{"formula": "hydrolytic cleavage of the Si-O linkage of Si(C6H5)(OH)2-OSiH3 by H3O⁺(aq) (cluster model, low-k film or silane monolayer)", "case": "associative attack at 1 molar etchant, with 3 more water molecules included explicitly", "xc": "ωB97M-V/C-PCM//B3LYP-D4", "remark": "this method missed its lab check; probably too high, as the hydronium must stay beside the bond", "reactant-complex free energy at 25 °C, referenced to the free reactants [kJ mol⁻¹]": 34.1, "relative Gibbs energy of TS1 (Si-O bond forming and H transfer, 25 °C, separated reactants taken as zero) [kJ mol⁻¹]": 82.3, "ΔGIM relative to the sum of the isolated reactants (adduct intermediate, T = 25 °C) [kJ mol⁻¹]": 77.5, "Gibbs free energy of TS2 (Si–O bond cleavage with H transfer) relative to the separated reactants at 25 °C [kJ mol⁻¹]": 78.2, "Gibbs free energy of the product complex relative to the separated reactants at 25 °C [kJ mol⁻¹]": 55.0}
{"formula": "CH3C(CH2)CH3* → CH3C(CH2)CH2* + H* step on the (001) face of Al/Cu-terminated η2-CuAl, indexed with b < c < a", "xc": "rev-vdW-DF2", "remark": "not checked against measurements", "reaction energy with each species adsorbed separately [eV]": -0.03}